DFT results

Compound & Case & Theory & Result \\
\hline
the reactant complex of the gas-phase reaction MoCl5 + Si(OCH3)(OSiH3)3 → Mo(OSi(OSiH3)3)Cl4 + CH3Cl & doublet; second reactant: a molecular model of a methoxy group; surface modeled: silica & ωB97X-D3(BJ) & S − S(separated reactants) at 298 K and 1 bar -224.0 J/(mol K); sum of Hirshfeld charges on the atoms of the first reactant -0.01 e; total spin population on the atoms of the first reactant 0.98 \\
intermediate of the gas-phase ligand exchange Ru(Me-amd)2(CO)2 + AlH3 → RuH(Me-amd)(CO)2 + AlH2(Me-amd) & singlet, with both the old and the new bonds; Me-amd: N,N'-dimethylacetamidinate & ωB97X-D3(BJ) & S − S(separated reactants) at 298 K and 1 bar -185.4 J/(mol K); r(Ru–Al) for the extra bond linking the two reactants 2.80 Å; Ru–Al Mayer BO (additional inter-reactant bond) 0.34; sum of Hirshfeld charges on the atoms of the first reactant 0.18 e \\
reactant complex for gas-phase abstraction from AlH(CH$_{3}$)$_{2}$ by OH to give AlH(CH$_{2}$)(CH$_{3}$) and H$_{2}$O & spin multiplicity 2 & ωB97X-D3(BJ) & S − S(separated reactants) at 298 K and 1 bar -120.6 J/(mol K); r(Al–O) for the extra bond linking the two reactants 1.72 Å; Al–O Mayer BO (additional inter-reactant bond) 1.15; sum of Hirshfeld charges on the atoms of the first reactant 0.26 e; total spin population on the atoms of the first reactant 0.97 \\
an intermediate of the gas-phase ligand exchange Ir(acac)(CO)2 + SiH(CH3)3 → IrH(CO)2 + Si(CH3)3(OC(CH3)(CHC(CH3)(O))) & singlet, whose only reacting bonds are the old Ir-O and the new Ir-H; acac: acetylacetonate & ωB97X-D3(BJ) & S − S(separated reactants) at 298 K and 1 bar -164.1 J/(mol K); r(Ir–Si) for the extra bond linking the two reactants 2.37 Å; Ir–Si Mayer BO (additional inter-reactant bond) 0.86; sum of Hirshfeld charges on the atoms of the first reactant 0.09 e \\
post-reaction complex in the gas-phase reaction of Al(CH$_{3}$)$_{3}$ with SiH(OSiH$_{3}$)$_{3}$ to give AlH(CH$_{3}$)$_{2}$ and Si(CH$_{3}$)(OSiH$_{3}$)$_{3}$ & singlet; second reactant: a molecular model of a hydride; surface modeled: silica & ωB97X-D3(BJ) & S − S(separated reactants) at 298 K and 1 bar -187.0 J/(mol K); r(Al–O) for the extra bond linking the two reactants 1.99 Å; Al–O Mayer BO (additional inter-reactant bond) 0.42; sum of Hirshfeld charges on the atoms of the first reactant -0.05 e \\
reactant complex of the gas-phase ligand exchange ZnCl2 + SiH3N(CH3)2 → Zn(N(CH3)2)Cl + SiH3Cl & spin singlet & ωB97X-D3(BJ) & S − S(separated reactants) at 298 K and 1 bar -157.9 J/(mol K); sum of Hirshfeld charges on the atoms of the first reactant -0.20 e \\
the reactant complex of the gas-phase reaction Hf(CH3)2Cp2 + Si(O)(OSiH3)2 → Hf(OSi(OSiH3)2(cyclo[CHCHCHCHCH]))(CH3)2Cp & singlet; second reactant: a molecular model of a silanone, which is an Si=O; surface modeled: silica & ωB97X-D3(BJ) & S − S(separated reactants) at 298 K and 1 bar -184.4 J/(mol K); sum of Hirshfeld charges on the atoms of the first reactant 0.33 e \\
entrance-channel complex of the gas-phase MoCl$_{4}$ + SiH$_{2}$Cl$_{2}$ → MoHCl$_{3}$ + SiHCl$_{3}$ exchange reaction & triplet state & ωB97X-D3(BJ) & S − S(separated reactants) at 298 K and 1 bar -149.0 J/(mol K); r(Mo–Cl) for the extra bond linking the two reactants 2.71 Å; Mo–Cl Mayer BO (additional inter-reactant bond) 0.34; sum of Hirshfeld charges on the atoms of the first reactant -0.12 e; total spin population on the atoms of the first reactant 1.98 \\